DFT results

[DFT-r2SCAN] TiNiPdCu in I-4m2: 3d orbital population per Ti atom (occupied states) = 2.9, occupied Ti 3d band center relative to the Fermi level = -2.39 eV, 3d orbital population per Ni atom (occupied states) = 8.9, occupied Ni 3d band center relative to the Fermi level = -1.82 eV, 4d orbital population per Pd atom (occupied states) = 9.2, occupied Pd 4d band center relative to the Fermi level = -3.97 eV
[DFT-r2SCAN] Ba2FeNi2N2 in Cmce: 5p orbital population per Ba atom (occupied states) = 6.0, occupied Ba 5p band center relative to the Fermi level = -13.92 eV, 3d orbital population per Fe atom (occupied states) = 6.5, occupied Fe 3d band center relative to the Fermi level = -2.87 eV, 3d orbital population per Ni atom (occupied states) = 8.7, occupied Ni 3d band center relative to the Fermi level = -2.12 eV
[r²SCAN+rVV10] Ba2RhGa in R3m: imaginary dielectric function ε2 (interband only) at 0.5 eV = 53, imaginary dielectric function ε2 (interband only) at 0.75 eV = 19, imaginary dielectric function ε2 (interband only) at 1 eV = 22, imaginary dielectric function ε2 (interband only) at 1.25 eV = 23, imaginary dielectric function ε2 (interband only) at 1.5 eV = 16, imaginary dielectric function ε2 (interband only) at 2 eV = 12
[DFT-r2SCAN] Ba2ZrTaS6 in P2_1/c: Ba 5d projected DOS at the Fermi level (states/eV per Ba atom) = 0.044, Zr 4d projected DOS at the Fermi level (states/eV per Zr atom) = 0.62, Ta 5d projected DOS at the Fermi level (states/eV per Ta atom) = 1.03, S 3p projected DOS at the Fermi level (states/eV per S atom) = 0.059
[r²SCAN+U+rVV10 shifted to the HSE06 gap] Mn2I3Br in P3m1: long-wavelength refractive index = 2.13, ε∞ = 4.53, n(589 nm) = 2.21, birefringence Δn at long wavelengths = 0.055, birefringence at 589 nm = 0.066, Vd = 20
[DFT-r2SCAN] YSeF in Cmcm: elastic constant C11 = 187 GPa, elastic constant C12 = 29.7 GPa, elastic constant C13 = 28.0 GPa, elastic constant C22 = 70.7 GPa, elastic constant C23 = 31.5 GPa, elastic constant C33 = 137 GPa
[DFT-r2SCAN] MnFe2Sn3 in Cmmm: product of resistivity and electron mean free path along the least favourable axis = 15.3 ×10⁻¹⁶ Ω m², transport spin polarization Pt = 50 %
[DFT-HSE06] half-Heusler TiNiSi: calculated Eg (direct) = 1.81 eV, calculated band gap including spin-orbit coupling = 1.03 eV
[DFT-r2SCAN] Ce4PuS10 in I4/m: magnetic moment = 0.0 μB per atom
[DFT-r2SCAN] MgPdSn2 in P2_1/m: volume-specific absorption cross-section σ_abs/V of a small sphere in H₂O (400–700 nm) = 13 μm²/μm³, volume-specific absorption cross-section σ_abs/V of a small sphere in H₂O (700–1350 nm) = 3.9 μm²/μm³
[r²SCAN+U] ZnFeF5 in P2_1/c: distance between the nearest iron and fluorine atoms = 1.89 Å, distance between the nearest zinc and fluorine atoms = 1.92 Å
[DFT-r2SCAN] Y8RhPd2 in C2/m: 4d orbital population per Y atom (occupied states) = 2.0, occupied Y 4d band center relative to the Fermi level = -1.45 eV, 4d orbital population per Rh atom (occupied states) = 8.4, occupied Rh 4d band center relative to the Fermi level = -2.59 eV, 4d orbital population per Pd atom (occupied states) = 9.2, occupied Pd 4d band center relative to the Fermi level = -3.39 eV